Q: What does DFT (PBEsol) give for GdPd2SiGe (Cmcm)?
A: The formation enthalpy is -0.94 eV/atom.

Task: estimate the DFT (PBEsol) result for a Cr-on-Al substitution in B2 IrAl (1 out of 16).
Answer: mean density of states in a window of roughly ±0.4 eV centred on EF 0.328 states/eV per atom, spin polarization ratio near the Fermi energy 26.25 %, total spin magnetic moment of the cell 3.706 μ_B and highest spin moment of any atom 2.833 μ_B

Task: estimate the DFT (r2SCAN) result for W substituting for Zr in Zr2Ir6B (P4/mmm) (1 in 8).
Answer: lattice constant a 4.072 Å, lattice constant c 7.958 Å, average bond length at the dopant site (12 nearest neighbors) 2.785 Å and relative change in volume per atom -0.563 %

Q: What does DFT (PBEsol) give for a Se-on-B substitution in Ti4BN2 (Cmcm) (1 out of 6)?
A: The mean density of states in a window of roughly ±0.4 eV centred on EF is 0.450 states/eV per atom.

Task: estimate the hybrid DFT (HSE06) result for the (110) surface of SnTe2 (Pa-3) (7.9 Å film) (remark: doubtful: the cells may differ in a second way, such as a distortion that only some of them made, so their differences needn't come from the stated change).
Answer: calculated direct gap Eg,dir 0.604 eV

Q: What does DFT (r2SCAN) give for a Br-on-S substitution (5-fold site) in CsLiMgS2 (C2/m) (1 out of 12) (remark: doubtful)?
A: The substitutional energy is 2.02 eV.

Q: What does hybrid DFT (HSE06) give for a (10-10)-oriented surface of Sc4RhAu2Ag (R-3m) (thickness t = 5.4 Å)?
A: The mean density of states in a window of roughly ±0.2 eV centred on EF is 0.561 states/eV per atom.

Task: estimate the MVS result for the (001) surface of TiVO4 (C2/m) (18.5 Å film).
Answer: highest spin moment of any atom 0.969 μ_B

Q: What does DFT (PBEsol) give for a S-on-Se substitution (3-fold site) in a sheet of hafnium triselenide (1 out of 48)?
A: The EA is 5.08 eV.

Q: What does hybrid DFT (HSE06) give for a (100) film of CaZn2GaSi (about 8 Å thick (on the ordered crystal's own axes), with Sr for the outermost Ca)?
A: The calculated band gap is 0.00 eV.

Q: What does r2SCAN+D3(BJ) give for Zr2Sn2PtS10 (P3m1)?
A: The lattice constant a is 3.637 Å and the lattice constant c is 28.68 Å.

Task: estimate the DFT (PBEsol) result for CaMgNi2In4 (Amm2).
Answer: minimum optical phonon frequency ω_min at the Γ point (imaginary modes negative) 70.78 cm-1

Q: What does hybrid DFT (HSE06) give for a (11-20)-oriented surface of GaAl3As2Sb2 (P3m1) (thickness t = 4.2 Å)?
A: The calculated band gap is 2.28 eV.

Q: What does HSE06+D3(BJ) give for a sheet of HfVS2Se2 (Cm) (2 layers) (remark: doubtful)?
A: The WF is 6.25 eV.

Q: What does WC give for neutral interstitial N in Hf4ZrTiN6 (P3) (36-atom cell, chemical potentials of the pure elements) (remark: doubtful: it includes the strain energy of another functional's geometry)?
A: The E_form is 2.25 eV.

Task: estimate the r2SCAN+D3(BJ) result for neutral interstitial Si in Mg3Y3PtSi2 (P-62m) (27-atom cell, chemical potentials of the pure elements) (remark: doubtful: it includes the strain energy of another functional's geometry).
Answer: E_form 2.04 eV